Calculated properties

We ran DFT (r2SCAN) on Cl on O's site in amorphous In-Ga-Zn oxide (In:Ga:Zn = 3:2:1) (charge -1, as a chloride ion, with two electrons trapped near it, with Cl bonded to In at 2.53 Å, Ga at 2.54 Å, In at 2.57 Å, In at 2.60 Å) (remark: a learned potential made the glass) and found that its maximum harmonic wavenumber ν̃_max of the defect atoms, host held fixed is 269 1/cm and its net Bader charge of that chlorine atom is -0.62 e. We ran CCSD(T)//PBE0-D3(BJ) on the gas-phase reaction W(CF3)Cl5 → WCl5 + CF3 (remark: spin-orbit coupling is treated only roughly) and found that its reaction enthalpy for bond cleavage at 298 K is 87.3 kJ mol⁻¹.